Computed values

corundum-type diindium trioxide(0001) (R-3c, rhombohedral), 9.7 Å thick layer | PW91 (remark: doubtful: it includes the strain energy of another functional's geometry) | E_surf 1.10 J/m2